[DFT (LDA)] Ti2Zr5N7 [I4/mmm], Ta_Zr defect (site 2 of 3), 20% Ta: DOS near E_F (about ±0.4 eV) = 0.397 states/eV per atom
[optB86b-vdW] SnTe2 [P63mc], Bi substituting for Sn, 1 in 8: DOS near E_F (about ±0.4 eV) = 0.596 states/eV per atom
[DFT-PBEsol] Mo20Nb11Zr [I4/mmm]: DOS near E_F (about ±0.4 eV) = 0.580 states/eV per atom
[DFT-PBEsol] WMo3Cu2Al10 [Cmmm], neutral Al vacancy (next to 6 Al, 2 Cu, 3 Mo and 1 W), 32-atom cell: DOS near E_F (about ±0.4 eV) = 0.468 states/eV per atom
[OFR2] TaHfK2O6 [Fm-3m], N_i (q = 0) defect, 40-atom cell: DOS near E_F (about ±0.4 eV) = 0.228 states/eV per atom
[DFT-PBEsol] Pt [Fm-3m], Bi substituting for Pt, 1 in 27: DOS near E_F (about ±0.4 eV) = 1.372 states/eV per atom
[DFT-r2SCAN] CuAuRh2Sc4 [R-3m], Pd_Cu defect, 1 in 4: DOS near E_F (about ±0.4 eV) = 0.573 states/eV per atom
[DFT-HSE06] CrNbCN [P4/mmm], neutral C vacancy, 32-atom cell: DOS near E_F (about ±0.4 eV) = 0.284 states/eV per atom, net spin magnetisation per cell = 0.000 μB, maximum local spin moment = 2.718 μB
[DFT-HSE06] SnGa3Au4Ca2 [P-4m2]: DOS near E_F (about ±0.4 eV) = 0.334 states/eV per atom
[DFT-HSE06] Al2TaTi5C4 [P-3m1], Al_Ti (q = 0) defect (site 2 of 3), 48-atom cell: DOS near E_F (about ±0.4 eV) = 0.267 states/eV per atom
[r²SCAN+SOC] Sr5Mg4Zn [P4/mmm], Ga substituting for Zn, 1 in 4: DOS near E_F (about ±0.4 eV) = 0.798 states/eV per atom
[optB88-vdW] α-tungsten monocarbide: DOS near E_F (about ±0.4 eV) = 0.167 states/eV per atom
[DFT-r2SCAN] Pt2HfScLa [F222]: DOS near E_F (about ±0.4 eV) = 0.834 states/eV per atom, VRH shear modulus G = 28.08 GPa, Hill-averaged Young's modulus = 77.82 GPa, isotropic Poisson ratio (VRH) = 0.386, longitudinal sound speed in the polycrystalline material = 3.718 km/s, transverse sound velocity v_t of the polycrystalline aggregate = 1.604 km/s
[r²SCAN+D3(BJ)-ATM] MgZr3N [Cmcm], Ta substituting for Zr (15-fold site), 1 in 18: DOS near E_F (about ±0.4 eV) = 0.593 states/eV per atom
[HISS] Ti4N2PSb [P-6m2], neutral Sb-on-P antisite, 32-atom cell: DOS near E_F (about ±0.4 eV) = 0.345 states/eV per atom
[HISS] TiZrCSe [P63mc]: DOS near E_F (about ±0.4 eV) = 0.204 states/eV per atom
[r²SCAN-L] PtRu2Sc3 [P-3m1], V_Sc (q = 0) defect (next to 4 Pt and 4 Ru), 36-atom cell: DOS near E_F (about ±0.4 eV) = 0.511 states/eV per atom
[DFT-PBEsol] Pt2Co7Fe5 [C2/m] (remark: doubtful: it relaxed to a cell whose proportions differ from the given one's by over 8%): DOS near E_F (about ±0.4 eV) = 0.864 states/eV per atom, spin polarisation near the Fermi level = -46.43 %, maximum local spin moment = 2.755 μB
[DFT-HSE06] Cu3SbTe4 [I-42m]: DOS near E_F (about ±0.4 eV) = 0.174 states/eV per atom
[HISS] Y3InS [Cmcm], Se substituting for S, 1 in 6: DOS near E_F (about ±0.4 eV) = 0.581 states/eV per atom
[r²SCAN-L] Pd2Pt5Y [Pbam], Zn_Pd defect, 1 in 8: DOS near E_F (about ±0.4 eV) = 0.914 states/eV per atom
[DFT (LDA)] LaAg2Al2 [P4/nmm]: DOS near E_F (about ±0.4 eV) = 0.637 states/eV per atom
[DFT-r2SCAN] IrZr3N [Cmcm]: DOS near E_F (about ±0.4 eV) = 0.544 states/eV per atom
[r²SCAN+rVV10] IrNiCu2Al4 [Cmm2], neutral Ir-on-Ni antisite, 32-atom cell: DOS near E_F (about ±0.4 eV) = 0.231 states/eV per atom
[r²SCAN+rVV10] PdTi [P4/mmm]: DOS near E_F (about ±0.4 eV) = 1.109 states/eV per atom
[HSE06+D3(BJ)] 2H-NbSe2 [P63/mmc], Pd substituting for Nb, 1 in 8 (remark: doubtful: the cells may differ in a second way, such as a distortion that only some of them made, so their differences needn't come from the stated change): DOS near E_F (about ±0.4 eV) = 0.319 states/eV per atom
[DFT-PBEsol] RhAl3 [Pnma]: DOS near E_F (about ±0.4 eV) = 0.286 states/eV per atom
[DFT-PBEsol] ordered Sn0.125Ge0.75Si0.125 [Cm]: DOS near E_F (about ±0.4 eV) = 0.062 states/eV per atom
[WC] CuPt7 [Fm-3m], Ag_Pt defect (next to 12 Pt), 1 in 28: DOS near E_F (about ±0.4 eV) = 1.151 states/eV per atom
[optB88-vdW] AgCu [Pmma]: DOS near E_F (about ±0.4 eV) = 0.312 states/eV per atom, enthalpy of mixing ΔH_mix with respect to pure P63/mmc silver and P63/mmc copper = 107.6 meV/atom
[optPBE-vdW] Al2PtRu [P4/mmm], Pd_Pt defect, 1 in 8: DOS near E_F (about ±0.4 eV) = 0.205 states/eV per atom
[AM05+U] Al3IrLa [I4mm]: DOS near E_F (about ±0.4 eV) = 0.611 states/eV per atom